| Formula | Space group | System | Method | Remark | Result |
|---|---|---|---|---|---|
| La2Au4Zn2AlGa | C222, no. 21 | - | optB88-vdW | doubtful: the k-mesh, or the interpolation on it, may be too coarse | density of states within about 0.2 eV of the Fermi level 0.662 states/eV per atom |
| NiIrPt | Imma, no. 74 | at 4.5 gigapascals | DFT (r2SCAN) | - | density of states within about 0.2 eV of the Fermi level 1.417 states/eV per atom |
| Ti2PSb | P63/mmc, no. 194 | -2% [11-20] uniaxial strain | DFT (r2SCAN) | - | density of states within about 0.2 eV of the Fermi level 0.355 states/eV per atom; energy relative to the unstrained cell 3.828 meV/atom; uniaxial stress, positive in tension -3.098 GPa |
| In3As2Sb | P-3m1 | +1.2% uniaxial strain along [0001] | MS-B86bl | - | density of states within about 0.2 eV of the Fermi level 0.473 states/eV per atom |
| Ca3Cd2AsP3 | Cm, no. 8 | - | LAK | - | density of states within about 0.2 eV of the Fermi level 0.040 states/eV per atom |
| CrHf2NbN4 | C2/m, no. 12 | in the CrTi2NbN4 lattice | DFT (PBEsol) | - | density of states within about 0.2 eV of the Fermi level 0.355 states/eV per atom; spin polarisation near the Fermi level -1.57 %; largest spin moment on one atom 0.846 μB |
| Ti2CrN | R3m, no. 160 | - | DFT (r2SCAN) | - | density of states within about 0.2 eV of the Fermi level 0.772 states/eV per atom; mean Fermi velocity 2.519 10⁵ m/s; spin polarisation near the Fermi level 27.76 %; largest spin moment on one atom 3.144 μB |
| Ti3CoPt2Si3 | P3m1 | - | r2SCAN+rVV10 | doubtful: the average over energy may be far from the value at the Fermi level itself, and can even change the other way | density of states within about 0.2 eV of the Fermi level 0.529 states/eV per atom |
| MnCo2Tl3 | P4/mmm, no. 123 | - | MS-B86bl | - | density of states within about 0.2 eV of the Fermi level 0.808 states/eV per atom; spin polarisation near the Fermi level -59.79 %; largest spin moment on one atom 3.697 μB |
| NbNi7 | Fm-3m, no. 225 | in the NbRh7 lattice | TM | - | density of states within about 0.2 eV of the Fermi level 1.141 states/eV per atom; spin polarisation near the Fermi level -74.61 %; largest spin moment on one atom 0.993 μB |
| PdAu6Al | I4/mmm, no. 139 | - | HISS+SOC | - | density of states within about 0.2 eV of the Fermi level 0.231 states/eV per atom |
| CoRhCl6 | R-3, no. 148 | at 6 gigapascals | revTPSS | - | density of states within about 0.2 eV of the Fermi level 0.855 states/eV per atom; spin polarisation near the Fermi level 12.68 %; largest spin moment on one atom 2.250 μB |
| TaRhAl5 | P4/mmm | on the lattice of ZrRhAl5 | DFT (PBEsol) | - | density of states within about 0.2 eV of the Fermi level 0.488 states/eV per atom; shear modulus (Hill average) 58.45 GPa; Young's modulus (Hill average) 149.4 GPa; elastic constant C11 195.0 GPa; elastic constant C12 59.44 GPa; elastic constant C13 77.30 GPa |
| AuPd3 | Cmmm | at 1.5 GPa | OFR2 | - | density of states within about 0.2 eV of the Fermi level 1.453 states/eV per atom; mean Fermi velocity 2.766 10⁵ m/s |
| Lu3O | P63/mcm, no. 193 | - | TM | - | density of states within about 0.2 eV of the Fermi level 0.905 states/eV per atom |
| La5CoSn | P4/mmm, no. 123 | -3.6% (001) biaxial strain, out-of-plane dimension fixed | DFT-LDA | - | density of states within about 0.2 eV of the Fermi level 1.130 states/eV per atom; mean in-plane stress, positive in tension -5.471 GPa |